Simulation summary

DD-PBE0 on HSE06 geometries run on 2H-AlN, Ca_Al–Hf_Al, charge -1, spin 1/2, about C1 symmetry, nucleus: Ca with 4 N at 2.19 to 2.24 Å, part of the defect, 3.11 Å from the atom with the most spin finished: C_Q(⁴³Ca) = 1.40 MHz, atomic spin population (Voronoi partitioning) = 0.052 electrons
r2SCAN with HSE06 band edges run on ordered Sc0.125Al0.875N (space group Cm, no. 8), Ar_i defect, an ordered alloy, with the pure elements as reservoirs (remark: a lower state may be missing; not converged with the cell's size; not checked against measurements) finished: energy of defect formation with the Fermi level at the gap centre = 9.00 eV, thermodynamically stable charge state at E_F = E_VBM + E_g/2 = 0.00 e
r2SCAN on r2SCAN+rVV10 geometries run on bare Mo(110) slab, Hf atom (bonded to 4 N) of intact adsorbed Hf(NEt2)4, coverage 0.65 per nm² finished: Hf Bader charge (ground state) = 2.16 e, QTAIM charge of Hf in the presence of the core hole, including the hole's charge = 1.85 e, adsorbate Bader electron gain in the core-hole state (overstates charge transfer) = 1.08
binary-encounter-Bethe (BEB) theory on G0W0 levels//ωB97X-D3(BJ) run on gaseous C2HF5, name: pentafluoroethane (remark: this method missed its lab check) finished: total electron-impact ionization cross section at the peak = 9.03 Å²
r²SCAN run on additional He atom in a-WN, mean over cells (remark: not checked against measurements; a learned potential made the glass) finished: zero-point correction to the solution energy at the most stable site (from He gas) = 0.08 eV, zero-point correction to the activation energy of permeation (from He gas) = 0.10 eV, zero-point vibrational correction to E_a for diffusion = 0.02 eV
r2SCAN+rVV10 run on α-cristobalite SiO2(101) surface with 4.9 single silanol groups/nm², reaction O-Si(OEt)3* + O → O-Si(OEt)2(OCHMe)* + OH (hydrogen abstraction by a radical; following O-H* + Si(OEt)4 → O-Si(OEt)3* + EtOH; the grafted Si is bonded to one O of the surface), 1.63 nm² cell finished: μ_after − μ_before for the surface in this step (per cell, outward component, without any gaseous product) = -0.07 e Å
r2SCAN on PBEsol geometries run on ZrN (space group Fm-3m, no. 225), random substitution of zirconium by copper, 2.9 per 100 lattice sites, or 6% of the Zr sites finished: approximate Zr share of the projected DOS at the Fermi level = 80 %, approximate N share of the projected DOS at the Fermi level = 18 %, approximate Cu share of the projected DOS at the Fermi level = 2 %
HSE06 run on sinoite (Si2N2O), Mn_Si defect, charge -1, spin 2, about C1 symmetry, nucleus: N with 2 Si at 1.67 Å and 1 Mn at 1.96 Å, 1.96 Å from the atom with the most spin finished: isotropic hyperfine parameter A_iso of ¹⁴N = 3.66 MHz, dipolar hyperfine coupling T of ¹⁴N (A∥ = A_iso + 2T) = 0.54 MHz, ¹⁴N nuclear quadrupole coupling constant = -1.45 MHz, EFG asymmetry parameter η = 0.52, atomic spin population (Voronoi partitioning) = 0.074 electrons, site-projected net spin of s character (PAW sphere) = 0.005 electrons
r2SCAN+rVV10 run on substrate-free Hf0.5Zr0.5O2 film 6 cation layers thick, cut parallel to the (101) plane of the tetragonal P42/nmc crystal, indexed on a 3.6 × 3.6 × 5.2 Å cell, Hf and Zr in alternate planes, 1×2 cell, bare, doped with 1 Si for Hf per 90 Å² cell, dopants in the middle layers (remark: not checked against measurements) finished: site-averaged silicon effective coordination number = 4.0, average nearest-neighbor bond length of Si = 1.682 Å, average Bader charge on the silicon atoms = 3.20 e, average change in host bond vectors far from the dopant sites = 0.05 Å
HSE06 run on monoclinic Ga2O3, Fe_Ga–Li_Ga, charge 0, spin 5/2, on the Ga site with 4 O at a mean 1.84 Å and the Ga site with 6 O at a mean 2.00 Å, about C1 symmetry, nucleus: Ga with 6 O at 1.92 to 2.09 Å, 5.61 Å from the atom with the most spin (remark: the isotropic part lacks core polarization) finished: gallium-69 hyperfine parameter along the principal axis of weakest coupling = -12.2 MHz, intermediate-magnitude principal value of the ⁶⁹Ga hyperfine tensor = -12.4 MHz, ⁶⁹Ga A-tensor eigenvalue of largest magnitude = -12.8 MHz
ωB97M-V/C-PCM//B3LYP-D4 run on HBr-mediated Cd–Te bond scission in the CdTe model cluster Cd(OH)(H2O)2-TeH in water, 3 further explicit waters, etchant at 1 mol/L, its parts already together, a path on which the metal first binds the new group (remark: this method missed its lab check; the change with temperature is unreliable; the metal has fewer neighbors than in many solids, so may react far more easily than its film; the metal may hold too few waters; ωB97M-V's barriers on metals are below measured ones) finished: per-bond log10 TST rate (rate in s⁻¹) for 1 M preassociated etchant at T = 80 °C = 5.5
binary-encounter-Bethe (BEB) theory on G0W0 levels//ωB97X-D3(BJ) run on gaseous H2S, name: hydrogen sulfide (remark: not checked against measurements) finished: total electron ionization cross section at 100 eV = 4.35 Å², total electron ionization cross section at 200 eV = 3.25 Å², total electron ionization cross section at 500 eV = 1.81 Å², total electron ionization cross section at 1000 eV = 1.07 Å²
HSE06 ΔSCF on r2SCAN+rVV10 geometries run on hydroxylated wurtzite ZnO(0001) (5.6 bridging OH/nm²), surface Zn atom (bonded to 3 O, and to N of the adsorbate; 1.2 Å below the adsorbate-free surface's top heavy atom) beside the adsorbed product of the step O-SnMe(NMe2)2* + H2O → O-SnMe(NMe2)(OH)* + HNMe2 (earlier: SnMe(NMe2)3 binds at O-H and loses NMe2 as HNMe2), coverage 0.92 per nm² (remark: its lab check passed, but had no case like this; the slab has an unscreened polarization field; the slab's own field lowers the top's lines by roughly 0.2 eV against the substrate's; its calibration, in a metal, may not carry over; the product may have lower forms) finished: Zn 2p3/2 core ionization energy (relative to the vacuum level of the surface with no adsorbate, calibrated using one experimental peak) = 1024.35 eV
r2SCAN on HSE06 geometries run on diamond (C), Be_C–Sn_C, charge -1, spin 1/2, about C3v symmetry, nucleus: C with 4 C at 1.54 to 1.57 Å, 2.4 Å from the atom with the most spin, mean of 3 alike (remark: in a test radical the isotropic part was over 25% off the all-electron value) finished: carbon-13 contact hyperfine coupling = 21.1 MHz, axial component b of the carbon-13 hyperfine tensor (A∥ = a + 2b) = 0.78 MHz
r²SCAN run on α-GaN, As_N–Cd_Ga, charge +1 (remark: such values missed their lab check, which had only other elements) finished: average change in gallium 2p binding energy from its perfect-crystal value for 3 atoms 2.9 Å from the defect center (initial-state approximation) = 0.76 eV, average change in gallium 2p binding energy from its perfect-crystal value for 3 atoms 3.9 Å from the defect center (initial-state approximation) = 0.40 eV, initial-state shift in Ga 2p core-electron binding energy (ΔCEBE) from its perfect-crystal value, for a single atom 4.4 Å from the defect center = 0.56 eV
DD-r2SCAN run on 4H-SiC (space group P63mc), C on Si's site next to C on Si's site, in its lowest form at each charge (remark: not checked against measurements) finished: E(2+/+) - E_VBM = 0.12 eV, pressure derivative of the (+2/+1) level position above the valence-band maximum = -3 meV/GPa, d(E_C − E_T)/dp, +2/+1 level = 6 meV/GPa